First-principles data

LDA predicts that In3SbPAs (P3m1) (remark: doubtful: the cell and its end members may not have kept one structure) has an enthalpy of mixing ΔH_mix from the P3m1 end members In3P2As and In3Sb2As of 24.59 meV/atom.